DFT results

Within r²SCAN, GeSiO4 (space group P21/c) is found to have a volume of 9 Å³/atom.

Neutral Ni$_\text{Mn}$ in Li$_{2}$MnNiO$_{4}$ (space group I$\bar{4}$m2) (calculated in a cell of 32 atoms) was studied in GGA-PBE (remark: doubtful), where its net spin moment of the cell equals 11.83 μB.

Fe$_\text{W}$ in 2H-S$_{2}$W (space group P6$_{3}$/mmc) (1-in-8 replacement) was studied in r²SCAN+rVV10, where its substitution energy equals 3.1 eV.

Within WC, O$_{2}$Si(010) surface (space group Cc) (12.8 Å thick film) is found to have an ionization potential of 6.3 eV. When O2Si (amorphous) is measured, the ionisation energy is 9.4 eV.

Within DFT-LDA, AlB$_{2}$GaN$_{4}$(11$\bar{2}$0) surface (space group P3m1) (7.2 Å thick film) is found to have an ionization potential of 5.3 eV.

A 2D slab of NbSSe was studied in GGA-PBE (remark: doubtful), where its work function equals 5.3 eV.

Within LAK, Br$_{2}$Cl$_{9}$ILi$_{12}$ (space group C2/m) is found to have a hole mass (harmonic mean over directions) of 0.873 m_e.

Within PBE+D3, In$_\text{Sn}$ in C$_{2}$Ge$_{2}$Si$_{3}$Sn (space group P3m1) (1-in-4 replacement) (remark: doubtful: it includes the strain energy of another functional's geometry) is found to have a substitution energy of -0.5 eV.

Within SevenNet-0 (machine-learned potential), CTi(10$\bar{1}$0) surface (space group P6$_{3}$/mmc) (12.4 Å thick film) is found to have a surface energy of 2.1 J/m2. As measured, CTi (Fm-3m) has a mean surface energy of 1.19 J/m² (face).

Within r²SCAN, alpha-O$_{3}$Rh$_{2}$(0001) surface (6.9 Å thick film) (remark: doubtful: it includes the strain energy of another functional's geometry) is found to have a surface energy of 1.6 J/m2.

monoclinic O$_{3}$RbTa was studied in GGA-PBE, where its theoretical widest gap near the Fermi level equals 3.648 eV and its theoretical gap between filled and empty levels equals 3.648 eV.

Within AM05, Hg$_\text{Al}$ (site 3 of 6) in Al$_{6}$GaP$_{7}$ (space group Cm) (1-in-18 replacement) (remark: doubtful: it includes the strain energy of another functional's geometry) is found to have a substitution energy of 2.2 eV.

A neutral Cl vacancy in rock-salt RbCl (space group Fm-3m) (32-atom cell, Rb-rich) was studied in PET-OMat-S (machine-learned potential), where its formation energy equals 0.2 eV.

anatase-type O$_{2}$Zr(110) surface (5.7 Å thick film) was studied in GGA-PBE, where its ionization potential equals 6.7 eV.

CdSeTeZn(11$\bar{2}$0) surface (space group P3m1) (6.5 Å thick film) was studied in GGA-PBE, where its mean distance to the nearest neighbour equals 2.537 Å, its distance between the film's outermost nuclei equals 4.714 Å and its shortest distance between two atoms equals 2.403 Å.

Mn$_{3}$Sn(0001) surface (space group P6$_{3}$/mmc) (8.5 Å thick film) was studied in GGA-PBEsol, where its work function equals 4.5 eV.